In₇NiSi₄F₂₄ in P4̄2m by PBE0 → ΔEf -2.61 eV/atom
ordered MgTe₀.₇₅Se₀.₂₅ in P4̄m2 by r²SCAN+rVV10 → ΔEf -1.12 eV/atom
AlB2-type ZrB2 in P6/mmm by r²SCAN+rVV10 → ΔEf -1.08 eV/atom; vs measured: formation enthalpy = -78 kcal/mol (hexagonal)
AlAgP₂S₆ in Fdd2 by r²SCAN+rVV10 → ΔEf -0.53 eV/atom